Simulation summary

HgNO3 (P21) | rev-vdW-DF2 | density ρ: 5.58 g cm⁻³ | decomposition energy (negative if stable): 5 meV atom⁻¹
Hf3SiO8 (I-42m) | DFT-r2SCAN | density ρ: 9.07 g cm⁻³ | decomposition energy (negative if stable): 58 meV atom⁻¹ | energy of cohesion: 7.44 eV atom⁻¹
Cs12K3Au4 intermetallic (Im-3m) | DFT-r2SCAN | density ρ: 2.69 g cm⁻³ | decomposition energy (negative if stable): 36 meV atom⁻¹ | energy of cohesion: 1.41 eV atom⁻¹ | electronic DOS g(EF): 1.28 per eV per atom
manganese tantalum oxide (MnTaO4) (P-1) | r2SCAN+U | density ρ: 7.51 g cm⁻³ | decomposition energy (negative if stable): -4 meV atom⁻¹
CaPdBi intermetallic (Pnma) | r2SCAN+rVV10 | density ρ: 8.28 g cm⁻³ | decomposition energy (negative if stable): -57 meV atom⁻¹ | energy of cohesion: 3.89 eV atom⁻¹ | electronic DOS g(EF): 0.47 per eV per atom
yttrium germanide (YGe2) (Cmcm) | DFT-r2SCAN | density ρ: 6.03 g cm⁻³ | decomposition energy (negative if stable): 33 meV atom⁻¹ | energy of cohesion: 4.61 eV atom⁻¹ | electronic DOS g(EF): 0.43 per eV per atom
lanthanum nickel germanide (LaNiGe2) (Cmcm) | DFT-r2SCAN | density ρ: 7.36 g cm⁻³ | decomposition energy (negative if stable): -47 meV atom⁻¹ | energy of cohesion: 4.89 eV atom⁻¹ | electronic DOS g(EF): 0.45 per eV per atom
Cu2GeTeS2 (Imm2) | r2SCAN+rVV10 | density ρ: 5.27 g cm⁻³ | decomposition energy (negative if stable): 25 meV atom⁻¹ | energy of cohesion: 3.79 eV atom⁻¹
La2SI2 (R-3m) | rev-vdW-DF2 | density ρ: 5.56 g cm⁻³ | decomposition energy (negative if stable): -41 meV atom⁻¹ | electronic DOS g(EF): 0.31 per eV per atom
trirutile Al2TeO6 | DFT-r2SCAN | density ρ: 5.32 g cm⁻³ | decomposition energy (negative if stable): -128 meV atom⁻¹ | energy of cohesion: 5.32 eV atom⁻¹
Zr3TiO8 (I-42m) | DFT-r2SCAN | density ρ: 5.61 g cm⁻³ | decomposition energy (negative if stable): 22 meV atom⁻¹ | energy of cohesion: 7.32 eV atom⁻¹
ordered CdTe0.5Se0.5 (R3m) | DFT-r2SCAN | density ρ: 5.60 g cm⁻³ | decomposition energy (negative if stable): 20 meV atom⁻¹ | energy of cohesion: 2.38 eV atom⁻¹
α-CuVO3 (R-3) | DFT-r2SCAN | density ρ: 4.90 g cm⁻³ | decomposition energy (negative if stable): 51 meV atom⁻¹ | energy of cohesion: 5.28 eV atom⁻¹
Y3SnN (Pm-3m) | DFT-r2SCAN | density ρ: 6.03 g cm⁻³ | decomposition energy (negative if stable): 44 meV atom⁻¹ | energy of cohesion: 5.28 eV atom⁻¹ | electronic DOS g(EF): 0.54 per eV per atom
lithium zirconium telluride (LiZr3Te6) (P-31m) | r2SCAN+rVV10 | density ρ: 6.04 g cm⁻³ | decomposition energy (negative if stable): -1 meV atom⁻¹ | energy of cohesion: 4.56 eV atom⁻¹ | electronic DOS g(EF): 0.36 per eV per atom
hafnium carbide (Hf6C) (P-31m) | DFT-r2SCAN | density ρ: 12.75 g cm⁻³ | decomposition energy (negative if stable): 52 meV atom⁻¹ | electronic DOS g(EF): 0.53 per eV per atom